DFT results

Formula	Space group	System	Method	Remark	Result
phi-AgIn2	-	Ru at the In position (Ru_{In}), 25% Ru-doped	DFT-HSE06	-	DOS within ~0.4 eV of EF 0.412 states/eV per atom
HfGe2SiO8	Pm	neutral Ge vacancy (V_{Ge}) (site 1 of 2), supercell size: 48 atoms, reference: pure elements	DFT-HSE06	doubtful: it includes the strain energy of another functional's geometry	formation energy E_f 12.77 eV
Cd4SSe2Te	Amm2	neutral Te-on-S antisite (Te_{S}), 32-atom supercell	DFT-HSE06	-	average displacement of first-nearest-neighbor atoms away from the defect site 0.212 Å; largest displacement of a host atom 0.225 Å
CaRhIrSn2	P4/nmm	(100) surface, film thickness 8.8 Å	DFT-HSE06	-	WF 4.08 eV
CaAu2GaAl	-	(100) thin film, approx. thickness 8 Å, Zn instead of the outermost Al	DFT-PBEsol	-	DOS within ~0.2 eV of EF 0.540 states/eV per atom
Hf4AlGe7	C2	Zn at the Al position (Zn_{Al}), site fraction 1/4	DFT-PBEsol	-	DOS within ~0.4 eV of EF 0.232 states/eV per atom
WHfTe2S2	Cm	-	rSCAN	-	DOS within ~0.4 eV of EF 0.509 states/eV per atom
palladium diselenide	Pa-3	Mo at the Pd position (Mo_{Pd}), site fraction 1/8	DFT-HSE06	-	DOS within ~0.4 eV of EF 0.442 states/eV per atom
gallium monoselenide	-	Te at the Se position (Te_{Se}) (site 1 of 3) in a sheet, site fraction 1/18	PBEsol+D3(BJ)	-	ionization potential 5.50 eV
TiNb7	I4/mmm	-	v2-sregTM	-	DOS within ~0.4 eV of EF 1.521 states/eV per atom
HfMoGe	Pnma	(001) surface, film thickness 4.1 Å	PET-OMat-S (machine-learned potential)	-	specific surface energy 2.08 J m-2
Zr4TiZn	Cmmm	-	DFT-HSE06	doubtful: it includes the strain energy of another functional's geometry	formation energy 0.02 eV atom⁻¹